Simulation summary

compound	symmetry	functional	remark	top zone-centre optical mode [cm^-1]
MgAl2TeS6	C2/c, monoclinic	r2SCAN meta-GGA	without LO-TO splitting	477